Calculated properties

When B3O3N in R32 is calculated with DFT (r2SCAN), the ρ_calc is 2.35 g/cm^3, the decomposition energy (negative if stable) is 95 meV per atom and the cohesion energy is 6.67 eV atom⁻¹.
When AlGaFe in I4mm is calculated with DFT (r2SCAN), the ρ_calc is 6.53 g/cm^3, the decomposition energy (negative if stable) is 68 meV per atom, the cohesion energy is 3.82 eV atom⁻¹ and the DOS(E_F) is 0.03 per eV per atom.
We ran r2SCAN+rVV10 on Au3YS3 in R-3 and found that its ρ_calc is 7.75 g/cm^3, its decomposition energy (negative if stable) is 190 meV per atom and its cohesion energy is 4.29 eV atom⁻¹.
We ran DFT (r2SCAN) on AlCu5O4 in P1 and found that its ρ_calc is 6.38 g/cm^3, its decomposition energy (negative if stable) is 47 meV per atom, its cohesion energy is 4.62 eV atom⁻¹ and its DOS(E_F) is 0.08 per eV per atom.
We ran r2SCAN+rVV10 on WSbO5 in P1 and found that its ρ_calc is 7.33 g/cm^3, its decomposition energy (negative if stable) is 17 meV per atom and its cohesion energy is 5.62 eV atom⁻¹.
When Hg2Cd3Se5 in P3m1 is calculated with r2SCAN+rVV10, the ρ_calc is 6.57 g/cm^3, the decomposition energy (negative if stable) is 10 meV per atom, the cohesion energy is 2.43 eV atom⁻¹ and the DOS(E_F) is 0.00 per eV per atom.
We ran r2SCAN+rVV10 on TaGa2Te5 in P-1 and found that its ρ_calc is 6.52 g/cm^3, its decomposition energy (negative if stable) is 53 meV per atom, its cohesion energy is 3.71 eV atom⁻¹ and its DOS(E_F) is 0.12 per eV per atom.
We ran r2SCAN+rVV10 on CaAs2O6 in P-31m and found that its ρ_calc is 4.64 g/cm^3, its decomposition energy (negative if stable) is -84 meV per atom and its cohesion energy is 4.83 eV atom⁻¹.
We ran DFT (r2SCAN) on SnAl2Mn in P-1 and found that its ρ_calc is 4.83 g/cm^3 and its decomposition energy (negative if stable) is 46 meV per atom.
We ran r2SCAN+rVV10 on simple cubic Bi in Pm-3m (no spin) and found that its ρ_calc is 10.27 g/cm^3, its cohesion energy is 2.49 eV atom⁻¹ and its DOS(E_F) is 0.525 per eV per atom. Experiment gives Bi (R-3m) a cohesive energy of 47.8 kcal/mol (at 0 K). Experiment gives Bi (α, R-3m) a density of 9790 kg/m³ (293 K).
When Mn2GeO4 in I-42d is calculated with DFT (r2SCAN), the ρ_calc is 4.49 g/cm^3, the decomposition energy (negative if stable) is 17 meV per atom and the cohesion energy is 5.00 eV atom⁻¹. Measurements on Mn2GeO4 (δ, Sr2PbO4 type, Pbam) find a density of 5.69 g/cm³ (powder, X-ray density).
When SiS3 in C2 is calculated with r2SCAN+rVV10, the ρ_calc is 1.94 g/cm^3, the decomposition energy (negative if stable) is 28 meV per atom and the cohesion energy is 4.05 eV atom⁻¹.
When ScZnO2 in P-6m2 is calculated with DFT (r2SCAN), the ρ_calc is 4.26 g/cm^3, the decomposition energy (negative if stable) is 244 meV per atom and the cohesion energy is 5.37 eV atom⁻¹.
When InMg3Sr in I4/mmm is calculated with DFT (r2SCAN), the ρ_calc is 3.31 g/cm^3, the decomposition energy (negative if stable) is -4 meV per atom, the cohesion energy is 2.13 eV atom⁻¹ and the DOS(E_F) is 0.34 per eV per atom.
We ran DFT (r2SCAN) on Fe3Ag2CsF12 in P1 and found that its ρ_calc is 4.23 g/cm^3, its decomposition energy (negative if stable) is 33 meV per atom and its cohesion energy is 4.07 eV atom⁻¹.
We ran r2SCAN+rVV10 on W2LaAs5 in P-1 and found that its ρ_calc is 9.30 g/cm^3, its decomposition energy (negative if stable) is 183 meV per atom, its cohesion energy is 4.90 eV atom⁻¹ and its DOS(E_F) is 0.31 per eV per atom.
When Ni2Ta4ZnCu9S16 in I-42m is calculated with DFT (r2SCAN), the ρ_calc is 5.03 g/cm^3, the decomposition energy (negative if stable) is 64 meV per atom and the cohesion energy is 4.60 eV atom⁻¹.
We ran DFT (r2SCAN) on Pd2Ca2O5 in Pbam and found that its ρ_calc is 5.37 g/cm^3, its decomposition energy (negative if stable) is 146 meV per atom and its cohesion energy is 4.63 eV atom⁻¹.
When HfScLaO5 in Pbam is calculated with DFT (r2SCAN), the ρ_calc is 6.65 g/cm^3, the decomposition energy (negative if stable) is 70 meV per atom and the cohesion energy is 7.35 eV atom⁻¹.
We ran r2SCAN+U on Ni4HgO5 in P6_3/mmc and found that its ρ_calc is 8.16 g/cm^3 and its decomposition energy (negative if stable) is 22 meV per atom.
When ZnSr2N2 in I4/mmm is calculated with DFT (r2SCAN), the ρ_calc is 4.70 g/cm^3 and the cohesion energy is 3.64 eV atom⁻¹.
We ran DFT (r2SCAN) on Ni3EuSm4C in Cmcm and found that its ρ_calc is 7.81 g/cm^3, its decomposition energy (negative if stable) is 71 meV per atom and its DOS(E_F) is 0.72 per eV per atom.
When Ag2Cd in Cmcm (no spin) is calculated with r2SCAN+rVV10, the ρ_calc is 10.22 g/cm^3, the cohesion energy is 2.62 eV atom⁻¹ and the DOS(E_F) is 0.259 per eV per atom.
When V2N in P-3m1 is calculated with DFT (r2SCAN), the ρ_calc is 6.15 g/cm^3, the decomposition energy (negative if stable) is 60 meV per atom, the cohesion energy is 5.74 eV atom⁻¹ and the DOS(E_F) is 0.56 per eV per atom. In the lab, V2N (P-31m) shows a density of 5.99 g/cm³.
We ran r2SCAN+rVV10 on AsF in P2_1 and found that its ρ_calc is 4.09 g/cm^3, its decomposition energy (negative if stable) is 37 meV per atom and its cohesion energy is 3.47 eV atom⁻¹.
We ran DFT (r2SCAN) on MoGa2O6 in Cmc2_1 and found that its ρ_calc is 4.33 g/cm^3, its decomposition energy (negative if stable) is 77 meV per atom and its cohesion energy is 5.16 eV atom⁻¹.